Calculated properties

Zn2N in Ia-3 by r²SCAN → magnetization M 0.00 μ_B/atom
Cs5PtAu3 in P63/mmc by r²SCAN → magnetization M 0.00 μ_B/atom
BiThPaO6 in Imm2, no. 44 by r²SCAN → magnetization M 0.00 μ_B/atom
TlPr2MnTe5 in P2/c, no. 13 by r²SCAN (remark: 4f moments left out) → magnetization M 0.00 μ_B/atom
BaIn2Ge2As2 in P-3m1, no. 164 by r2SCAN+rVV10 → magnetization M 0.00 μ_B/atom
Al9P in P4/mmm, no. 123 by r²SCAN → magnetization M 0.00 μ_B/atom
Li3Mg2Ni2RuO8 in Fmm2 by r2SCAN+U → magnetization M 0.00 μ_B/atom
Ir2Au3 in I4/mmm, no. 139 by r²SCAN → magnetization M 0.00 μ_B/atom